Calculated properties

r2SCAN on r2SCAN+rVV10 geometries predicts that a surface Hf atom (bonded to 6 O, and to Cl of the adsorbate; 3.1 Å below the adsorbate-free surface's top heavy atom) beside the adsorbed product of the step O-H* + TaCl5 → O-TaCl4* + HCl on OH-terminated amorphous HfO2 (6.7 OH nm⁻²) (coverage 0.84 × 10¹⁴ cm⁻²) (remark: one small patch, and a learned potential made the glass; the product may have lower forms) has a Hf Bader charge (ground state) of 2.65 e and a Bader charge of Hf with the core hole (hole charge included) of 2.79 e.
DFT-r2SCAN predicts that an interstitial Ni atom in a-SiC:H with 42% H (defect charge 0, ensemble average over cells) (remark: the glass is a bond-switching model) has a transition-state total magnetic moment for migration of 0.0 μ_B, a NN distance of Ni (migration transition state, TS) of 1.70 Å and a deformation energy of the glass at the diffusion transition state of 1.66 eV.
RPBE on rescaled PBEsol geometries gives a freestanding (111) thin film (t = 1.13 nm) of cubic platinum (Pt) (space group Fm-3m) (5-atomic-layer slab, ordered Cl adsorption on the top side at a coverage of 7.5 × 10¹⁴ atoms/cm²) a density of states at the Fermi energy per conductor atom of 2.40 states/(eV atom).
HSE06 on r2SCAN geometries predicts that a Zn atom (bonded to 4 O; 3.02 Å from the defect) at two interstitial H from a split H2 (charge 0; as one H on metal and a hydroxyl; the metals nearest to either H are Zn at 1.6 Å, Zn at 2.5 Å, In at 2.6 Å, In at 2.6 Å and In at 2.8 Å) in amorphous indium gallium zinc oxide with an atomic ratio of In:Ga:Zn = 1:1:2 (remark: such values missed their lab check; a learned potential made the glass) has a ⁶⁷Zn NQCC (C_Q) of -26.3 MHz.